Simulation summary

r2SCAN meta-GGA predicts that SrAgAlSn2 (space group I-4m2) has an average atomic basin volume of strontium from Bader analysis of 21.3 Å3, an average atomic basin volume of silver from Bader analysis of 24.4 Å3, an average atomic basin volume of aluminum from Bader analysis of 16.2 Å3 and an average atomic basin volume of tin from Bader analysis of 33.9 Å3.
r2SCAN+rVV10 gives InSrRbTe3 (space group Cmcm) an average atomic basin volume of rubidium from Bader analysis of 30.4 Å3, an average atomic basin volume of strontium from Bader analysis of 20.3 Å3, an average atomic basin volume of indium from Bader analysis of 23.9 Å3 and an average atomic basin volume of tellurium from Bader analysis of 53.2 Å3.
r2SCAN meta-GGA predicts that ZnAu (space group P2_13) has an average atomic basin volume of gold from Bader analysis of 20.0 Å3 and an average atomic basin volume of zinc from Bader analysis of 11.7 Å3.
r2SCAN meta-GGA gives Ni4BP (space group C2/c) an average atomic basin volume of nickel from Bader analysis of 9.9 Å3, an average atomic basin volume of boron from Bader analysis of 6.7 Å3 and an average atomic basin volume of phosphorus from Bader analysis of 12.6 Å3.